First-principles data

TaIrSi (space group F-43m)
functional: BEEF-vdW
orientationally averaged effective hole mass (harmonic average): 0.721 m₀
G_VRH: 82.50 GPa
Young's modulus (Voigt–Reuss–Hill average): 218.8 GPa
C11: 288.2 GPa
C12: 170.6 GPa

ordered MgTe0.75S0.25 (space group Cm)
functional: r²SCAN
orientationally averaged effective hole mass (harmonic average): 0.565 m₀
highest Γ-point phonon frequency of the simulation cell: 309.0 cm^-1
excess enthalpy over a mechanical mixture of P63mc MgTe and P63mc MgS: 41.25 meV per atom

Pb2Zn2SeSTe2 (space group Pm)
functional: N12
orientationally averaged effective hole mass (harmonic average): 0.631 m₀

AgBr4H2Rb (space group I222)
functional: PBEsol+D3
remark: doubtful
orientationally averaged effective hole mass (harmonic average): 1.529 m₀

N2PRb (space group Fd-3m)
functional: GGA-PBEsol
remark: doubtful
orientationally averaged effective hole mass (harmonic average): 0.700 m₀

Ba3Ca3S5Se (space group Cm)
functional: GGA-PBEsol
orientationally averaged effective hole mass (harmonic average): 0.520 m₀
G_VRH: 29.98 GPa
Young's modulus (Voigt–Reuss–Hill average): 75.22 GPa
highest Γ-point phonon frequency of the simulation cell: 237.0 cm^-1
excess enthalpy over a mechanical mixture of R-3m BaCaS2 and R-3m BaCaSe2: 3.833 meV per atom
νH: 0.254

CdGa4P4Se (space group R3m)
functional: r²SCAN
orientationally averaged effective hole mass (harmonic average): 0.256 m₀

calcium beryllium selenide (CaBeSe2) (space group I-42d)
functional: LDA
orientationally averaged effective hole mass (harmonic average): 0.384 m₀

ordered InBr2.5Cl0.5 (space group P1)
functional: rVV10
orientationally averaged effective hole mass (harmonic average): 1.535 m₀
G_VRH: 8.20 GPa
Young's modulus (Voigt–Reuss–Hill average): 21.15 GPa
highest Γ-point phonon frequency of the simulation cell: 230.8 cm^-1
excess enthalpy over a mechanical mixture of C2/m InCl3 and C2/m InBr3: 1.426 meV per atom
νH: 0.289

CaGeLi2S2Se2 (space group Fmm2)
functional: r²SCAN
orientationally averaged effective hole mass (harmonic average): 0.688 m₀

WMo2STe5 (space group Cm)
functional: BEEF-vdW
orientationally averaged effective hole mass (harmonic average): 1.639 m₀

AlGaO2S2Zn (space group C2)
functional: r²SCAN+D3(BJ)
orientationally averaged effective hole mass (harmonic average): 0.687 m₀
highest Γ-point phonon frequency of the simulation cell: 712.0 cm^-1
excess enthalpy over a mechanical mixture of I-4 ZnGaAlS4 and I-4 ZnGaAlO4: 74.32 meV per atom

barium arsenide (BaAs) (space group P-6m2)
functional: MVS
remark: doubtful
orientationally averaged effective hole mass (harmonic average): 0.960 m₀

B12AsP (space group R3m)
functional: GLLB-SC
orientationally averaged effective hole mass (harmonic average): 0.624 m₀

strontium scandium silver oxide (Sr2ScAgO4) (space group P4/mmm)
functional: GGA-PBEsol
orientationally averaged effective hole mass (harmonic average): 0.853 m₀
G_VRH: 28.75 GPa
Young's modulus (Voigt–Reuss–Hill average): 78.48 GPa
C11: 198.7 GPa
C12: 39.15 GPa

half-Heusler GeNiTi
functional: LDA
orientationally averaged effective hole mass (harmonic average): 0.884 m₀
G_VRH: 96.20 GPa
Young's modulus (Voigt–Reuss–Hill average): 243.8 GPa
C11: 286.7 GPa
C12: 118.7 GPa

ordered Zn0.75Hg0.25S0.5Se0.5 (space group R3m)
functional: TASK
orientationally averaged effective hole mass (harmonic average): 0.409 m₀

Lu2TaNbO8 (space group P2)
functional: r²SCAN+D3(BJ)
orientationally averaged effective hole mass (harmonic average): 1.778 m₀
highest Γ-point phonon frequency of the simulation cell: 819.4 cm^-1
excess enthalpy over a mechanical mixture of P2/c LuTaO4 and P2/c LuNbO4: 0.438 meV per atom

Ba2PdPtH8 (space group C2/m)
functional: SCAN+rVV10
orientationally averaged effective hole mass (harmonic average): 0.666 m₀

Sn2Zn2S2TeSe (space group Pm)
functional: r²SCAN+rVV10
orientationally averaged effective hole mass (harmonic average): 0.261 m₀

RbCdYCl6 (space group P312)
functional: r²SCAN-L
remark: doubtful
orientationally averaged effective hole mass (harmonic average): 6.754 m₀

ordered Cd0.75Zn0.25Se0.75Te0.25 (space group Pm)
functional: optB88-vdW
orientationally averaged effective hole mass (harmonic average): 0.167 m₀

ordered Cs0.5Na0.5MgAs (space group P4mm)
functional: GGA-PBEsol
orientationally averaged effective hole mass (harmonic average): 0.564 m₀
G_VRH: 11.81 GPa
Young's modulus (Voigt–Reuss–Hill average): 29.94 GPa
C11: 63.24 GPa
C12: 4.12 GPa

zinc tin fluoride (ZnSnF6) (space group Fm-3m)
functional: PBEsol+D3(BJ)-ATM
remark: doubtful
orientationally averaged effective hole mass (harmonic average): 1.177 m₀